At the transition-state theory on r2SCAN+rVV10 level, the reaction O-H* + Ni(EtCp)2 → O-Ni(EtCp)* + EtCpH (first ligand exchange) on α-cristobalite SiO2(101) with 4.9 Q3 silanols (single Si-OH) per nm² (A = 1.63 nm² per surface cell) (remark: this method missed its lab check on barriers; a higher saddle may lie on the way; the products lie above the transition state) shows a log10 of the rate constant of crossing the barrier in s⁻¹ (from the adsorbed state, 100 °C) of 1.7, a log10 of the rate constant of crossing the barrier in s⁻¹ (from the adsorbed state, 200 °C) of 3.9, a log10 of the rate constant of crossing the barrier in s⁻¹ (from the adsorbed state, 300 °C) of 5.4 and a log10 of the rate constant of crossing the barrier in s⁻¹ (from the adsorbed state, 400 °C) of 6.4.